[DD-RSH-CAM] zinc blende ZnS (space group F-43m, #216), silver substitutional on zinc (AgZn): distance between Ag and its nearest neighbor S in the +1 charge state = 2.42 Å, off-center distance of the Ag dopant, charge state +1 = 0.05 Å, distance between Ag and its nearest neighbor S in the 0 charge state = 2.44 Å, off-center distance of the Ag dopant, charge state 0 = 0.00 Å, distance between Ag and its nearest neighbor S in the -1 charge state = 2.44 Å, off-center distance of the Ag dopant, charge state -1 = 0.07 Å